{"compound": "CoFeNiPd(110) surface", "space_group": "P4mm", "system": "7.2 Å thin film", "method": "vdW-DF-C09", "work function [eV]": 4.63}
{"compound": "Cu2RuY8", "system": "(110)-oriented film, film thickness ~10 Å, plane indexed on the ordered lattice, La replacing the outermost Y atoms", "method": "DFT (PBEsol)", "work function [eV]": 3.01}